Calculated properties

MnRu3In4Sn4 in P4 by PBEsol+DMFT => largest persistent d-electron local moment in the paramagnet 2.872 μ_B, maximum equal-time d-shell moment 3.175 μ_B
rhombohedral Y₂VIr₃ in R-3m, neutral Y antisite on the vanadium site (Y_{V}), calculated in a cell of 24 atoms by HSE => electronic DOS in a window of about ±0.4 eV centered on the Fermi energy 0.429 states/eV per atom
rhombohedral InGeTe₃ in R-3, two-dimensional structure, layer number N = 1 by HSEsol => ionization energy 5.72 eV
triclinic NbSe₂Cl₂ in P-1, two-dimensional structure, layer number N = 1 by BEEF-vdW => electron affinity 4.30 eV
tetragonal TaNb₂Ir in P4₂/mmc, neutral interstitial N atom (Nᵢ), 32-atom cell, chemical potentials of the pure elements by GGA-PBEsol (remark: doubtful: the cell's symmetry or starting geometry may have kept it from a lower structure) => defect formation enthalpy ΔHf 0.21 eV
Pb5S3SeTe in Imm2 by MACE-MPA-0 (machine-learned potential) => atomic volume 29.5 Å^3/atom
tetragonal Sr₂NiO₃Cl in P4/nmm, (100) surface plane, slab thickness = 3.8 Å by HSE => largest local spin magnetic moment μ_spin 0.956 μ_B
A15 Nb₃Pb by r²SCAN => ρ_calc 10.53 g/cm³, average nearest-neighbor distance 2.754 Å, cell length a 5.351 Å, average bond length from Pb to its 12 closest atoms 2.991 Å; vs lab value: a = 5.27 Å (Cr3Si type)